Simulation summary

Q: What does r2SCAN give for ZrTiPt10 in C2/m?
A: The formation enthalpy is -0.71 eV per atom.

Q: What does r2SCAN+D3(BJ) give for Cu8Li5Zn in C2/m (remark: doubtful: it includes the strain energy of another functional's geometry)?
A: The formation enthalpy is -0.02 eV per atom.

Task: estimate the vdW-DF2 result for SrTaIr in P4/nmm, no. 129 (remark: doubtful: it includes the strain energy of another functional's geometry).
Answer: formation enthalpy -0.56 eV per atom

Q: What does PET-OMat-S (machine-learned potential) give for CoPtCu4 in P-3m1?
A: The formation enthalpy is 0.03 eV per atom.

Task: estimate the WC result for Hf3ZrSe4H8 in R3m, no. 160.
Answer: formation enthalpy -0.93 eV per atom

Q: What does GAM give for Rb4K4Ag4AsP3 in Cm, no. 8 (remark: doubtful: it includes the strain energy of another functional's geometry)?
A: The formation enthalpy is -0.15 eV per atom.

Task: estimate the r2SCAN result for Hf3TiPt18In2 in I4mm, no. 107.
Answer: formation enthalpy -0.92 eV per atom

Q: What does PET-OMat-S (machine-learned potential) give for Pt2AuZn3 in P4/mmm?
A: The formation enthalpy is -0.45 eV per atom.